DFT results

Q: What does harmonic transition-state theory on RPBE//rev-vdW-DF2 give for the reaction Mo(PhEt)2* → Mo(PhEt)* + PhEt* on Mo(110) precovered with 9.1 H per nm² (1.75 nm² cell, PhEt: ethylbenzene) (remark: the path may rise further; any barrier to entering the layer is left out; only an estimate, as no saddle converged; may be too fast, as any rise to the separated fragments isn't counted)?
A: The log10 γ (reaction probability per gas-phase collision with the surface, no blocking by the layer, 300 °C) is -21.0.

Q: What does harmonic transition-state theory on RPBE//rev-vdW-DF2 give for the reaction Ru(C6H6)(chd)* → Ru(C6H6)* + chd* on Ru(0001) precovered with 7.5 H per nm² (1.59 nm² cell, chd: 1,3-cyclohexadiene) (remark: only an estimate, as no saddle converged; may be too fast, as any rise to the separated fragments isn't counted)?
A: The log10 γ (reaction probability per gas-phase collision with the surface, no blocking by the layer, 300 °C) is -36.9.

Task: estimate the harmonic transition-state theory on r²SCAN+rVV10//rev-vdW-DF2 result for the reaction Rh(C2H4)2(Cp)* → Rh(C2H4)(Cp)* + C2H4* on Rh(111) precovered with 3.8 NH per nm² (1.57 nm² cell) (remark: the same calculation in rev-vdW-DF2 missed its lab check on clean surfaces' barriers; any barrier to entering the layer is left out; only an estimate, as no saddle converged; the slab's lower magnetic state isn't used; may be too fast, as any rise to the separated fragments isn't counted).
Answer: log10 γ (reaction probability per gas-phase collision with the surface, no blocking by the layer, 300 °C) -2.0

Q: What does harmonic transition-state theory on rev-vdW-DF2 give for the reaction Ir(MeCp)(cod)* → Ir(cyclo[CCH2CH2CHCHCH2CH2CH])(MeCp)* + H* on Ir(111) precovered with 5.6 NH per nm² (1.61 nm² cell, cod: 1,5-cyclooctadiene) (remark: this method missed its lab check on clean surfaces' barriers; the layer has a lower arrangement that the search missed; the search may have missed a lower arrangement of the layer; any barrier to entering the layer is left out; may be too fast, as any rise to the separated fragments isn't counted)?
A: The log10 γ (reaction probability per gas-phase collision with the surface, no blocking by the layer, 300 °C) is -4.8.